First-principles data

Cu$_{2}$InSn (space group Pmmn), (001)-oriented surface, 7.1 Å film
functional: r2SCAN
avg. NN distance r$_{NN}$: 2.554 Å
film thickness measured between the outermost atomic centers: 5.410 Å
shortest interatomic contact: 2.493 Å

Ni$_{3}$CuSn$_{3}$ (space group Cm), (010)-oriented surface, 8.1 Å film
functional: r2SCAN
avg. NN distance r$_{NN}$: 2.467 Å
film thickness measured between the outermost atomic centers: 6.391 Å
shortest interatomic contact: 2.364 Å

RbPtO6I (space group P312), (11-20) surface, 5.2 Å film
functional: HSE06
avg. NN distance r$_{NN}$: 1.921 Å
film thickness measured between the outermost atomic centers: 4.638 Å
shortest interatomic contact: 1.767 Å

CaLaAuZn (space group F$\bar{4}$3m), (110)-oriented surface, 10.3 Å film
functional: r2SCAN
avg. NN distance r$_{NN}$: 3.032 Å
film thickness measured between the outermost atomic centers: 8.038 Å
shortest interatomic contact: 2.934 Å

Mn$_{5}$Co (space group P$\bar{6}$2m), (10$\bar{1}$0)-oriented surface, 7.4 Å film
functional: PBEsol
remark: doubtful
avg. NN distance r$_{NN}$: 2.370 Å
film thickness measured between the outermost atomic centers: 6.316 Å
shortest interatomic contact: 2.357 Å

HfInSe$_{2}$ (space group R3m), (11$\bar{2}$0)-oriented surface, 7.2 Å film
functional: PBEsol
avg. NN distance r$_{NN}$: 2.647 Å
film thickness measured between the outermost atomic centers: 6.090 Å
shortest interatomic contact: 2.526 Å

Fe8Ni (space group I4/mmm), (100) surface, 8.4 Å film
functional: r2SCAN
avg. NN distance r$_{NN}$: 2.435 Å
film thickness measured between the outermost atomic centers: 7.140 Å
shortest interatomic contact: 2.394 Å

YPdAl (space group Pnma), (001)-oriented surface, 7.7 Å film
functional: r2SCAN
avg. NN distance r$_{NN}$: 2.638 Å
film thickness measured between the outermost atomic centers: 6.490 Å
shortest interatomic contact: 2.550 Å

Sc4IrCu2Al (space group R-3m), (10-10) surface, 4.0 Å film
functional: r2SCAN
avg. NN distance r$_{NN}$: 2.583 Å
film thickness measured between the outermost atomic centers: 3.071 Å
shortest interatomic contact: 2.478 Å

1T-CoSe$_{2}$, ultrathin sheet, 1 layer
functional: r2SCAN+rVV10
avg. NN distance r$_{NN}$: 2.356 Å
thickness between the outermost atoms: 2.761 Å
lattice parameter along the a axis: 3.307 Å

CeNiSb$_{2}$ (space group P4/nmm), (100)-oriented surface, 13.0 Å film
functional: PBEsol
avg. NN distance r$_{NN}$: 2.705 Å
film thickness measured between the outermost atomic centers: 11.45 Å
shortest interatomic contact: 2.478 Å

Zr$_{2}$AlSi$_{2}$, slab cut parallel to the (100) plane, about 8 Å thick (on the ordered crystal's own axes), with In for the outermost Al
functional: PBEsol
avg. NN distance r$_{NN}$: 2.609 Å
thickness between the outermost atoms: 6.851 Å
separation between a replacement atom and the closest atom in the rest of the thin film: 2.844 Å

Sc$_{5}$BiTe$_{4}$ (space group Immm), (010)-oriented surface, 5.8 Å film
functional: r2SCAN
avg. NN distance r$_{NN}$: 2.910 Å
film thickness measured between the outermost atomic centers: 3.751 Å
shortest interatomic contact: 2.896 Å

Ca6Mg2N (space group Fm-3m), (111) surface, 17.7 Å film
functional: r2SCAN
avg. NN distance r$_{NN}$: 2.686 Å
film thickness measured between the outermost atomic centers: 14.63 Å
shortest interatomic contact: 2.378 Å

Zr$_{2}$TiVN$_{4}$ (space group R3m), (11$\bar{2}$0)-oriented surface, 7.7 Å film
functional: r2SCAN
avg. NN distance r$_{NN}$: 2.039 Å
film thickness measured between the outermost atomic centers: 6.429 Å
shortest interatomic contact: 1.823 Å

AuZnGe (space group F$\bar{4}$3m), (110)-oriented surface, 10.7 Å film
functional: r2SCAN
avg. NN distance r$_{NN}$: 2.581 Å
film thickness measured between the outermost atomic centers: 9.091 Å
shortest interatomic contact: 2.523 Å

TiRu, (110) film, about 9 Å thick, with Al for the outermost Ti
functional: PBEsol
avg. NN distance r$_{NN}$: 2.550 Å
thickness between the outermost atoms: 6.266 Å
separation between a replacement atom and the closest atom in the rest of the thin film: 2.606 Å

TiRuO$_{3}$ (space group P2$_{1}$/m), (010)-oriented surface, 11.0 Å film
functional: HSE06
avg. NN distance r$_{NN}$: 1.929 Å
film thickness measured between the outermost atomic centers: 9.739 Å
shortest interatomic contact: 1.829 Å

MgY$_{4}$Zn$_{2}$Al (space group R$\bar{3}$m), (10$\bar{1}$0)-oriented surface, 5.9 Å film
functional: r2SCAN
avg. NN distance r$_{NN}$: 2.986 Å
film thickness measured between the outermost atomic centers: 4.630 Å
shortest interatomic contact: 2.886 Å

Nb4WMo5 (space group P4/mmm), (110) surface, 6.8 Å film
functional: r2SCAN
avg. NN distance r$_{NN}$: 2.720 Å
film thickness measured between the outermost atomic centers: 4.499 Å
shortest interatomic contact: 2.627 Å

InAl$_{3}$P$_{2}$Sb$_{2}$ (space group R3m), (11$\bar{2}$0)-oriented surface, 8.4 Å film
functional: HSE06
avg. NN distance r$_{NN}$: 2.478 Å
film thickness measured between the outermost atomic centers: 7.248 Å
shortest interatomic contact: 2.311 Å

double perovskite LiLa$_{2}$NbO$_{6}$, (010)-oriented surface, 11.5 Å film
functional: HSE06
avg. NN distance r$_{NN}$: 2.026 Å
film thickness measured between the outermost atomic centers: 10.76 Å
shortest interatomic contact: 1.842 Å

β-UCdO$_{4}$, (010)-oriented surface, 14.1 Å film
functional: HSE06
avg. NN distance r$_{NN}$: 2.061 Å
film thickness measured between the outermost atomic centers: 13.14 Å
shortest interatomic contact: 1.908 Å

La$_{3}$CoGa$_{3}$Sn$_{2}$ (space group P$\bar{6}$2m), (10$\bar{1}$0)-oriented surface, 19.2 Å film
functional: r2SCAN
avg. NN distance r$_{NN}$: 2.731 Å
film thickness measured between the outermost atomic centers: 17.58 Å
shortest interatomic contact: 2.507 Å

TiPdNiAu, slab cut parallel to the (100) plane, about 8 Å thick, with Cu for the outermost Au
functional: PBEsol
avg. NN distance r$_{NN}$: 2.576 Å
thickness between the outermost atoms: 5.670 Å
separation between a replacement atom and the closest atom in the rest of the thin film: 2.620 Å

NiCu$_{2}$Al (space group R3m), (11$\bar{2}$0)-oriented surface, 7.9 Å film
functional: r2SCAN
avg. NN distance r$_{NN}$: 2.401 Å
film thickness measured between the outermost atomic centers: 6.929 Å
shortest interatomic contact: 2.300 Å

ordered Ta$_{0.875}$Nb$_{0.125}$ (space group I4/mmm), (100)-oriented surface, 7.0 Å film
functional: r2SCAN
avg. NN distance r$_{NN}$: 2.793 Å
film thickness measured between the outermost atomic centers: 4.627 Å
shortest interatomic contact: 2.776 Å

Co3Ni2Ag (space group P-6m2), (11-20) surface, 3.8 Å film
functional: PBEsol
avg. NN distance r$_{NN}$: 2.349 Å
film thickness measured between the outermost atomic centers: 3.030 Å
shortest interatomic contact: 2.220 Å

SnGe$_{4}$S$_{2}$Te$_{3}$ (space group R3m), (11$\bar{2}$0)-oriented surface, 8.1 Å film
functional: r2SCAN
avg. NN distance r$_{NN}$: 2.590 Å
film thickness measured between the outermost atomic centers: 6.416 Å
shortest interatomic contact: 2.328 Å

Ce$_{2}$Br$_{5}$ (space group P2$_{1}$/m), (001)-oriented surface, 13.4 Å film
functional: PBEsol
avg. NN distance r$_{NN}$: 2.960 Å
film thickness measured between the outermost atomic centers: 11.93 Å
shortest interatomic contact: 2.913 Å

Ca$_{4}$Mg (space group I4/m), (001)-oriented surface, 10.0 Å film
functional: r2SCAN
avg. NN distance r$_{NN}$: 3.451 Å
film thickness measured between the outermost atomic centers: 8.083 Å
shortest interatomic contact: 3.433 Å

ZnSnSbBi (space group R3m), (11$\bar{2}$0)-oriented surface, 6.8 Å film
functional: r2SCAN
avg. NN distance r$_{NN}$: 2.733 Å
film thickness measured between the outermost atomic centers: 5.201 Å
shortest interatomic contact: 2.662 Å